DFT results

At the HSE06 on r2SCAN geometries level, an O atom (bonded to 3 Ga; 2.76 Å from the defect) at an O vacancy holding one H (charge -1; as H on metal; the missing O was bonded to 1 In and 2 Ga; nearest metals Ga at 1.5 Å, Zn at 1.6 Å, Zn at 2.3 Å, Ga at 2.5 Å and Ga at 3.0 Å) in amorphous InGaZnO4 (remark: such values missed their lab check; a learned potential made the glass; metals trap two of the electrons, and in HSE06 such forms are almost never as stable as charge +1) shows a quadrupole coupling C_Q of ¹⁷O of 5.18 MHz.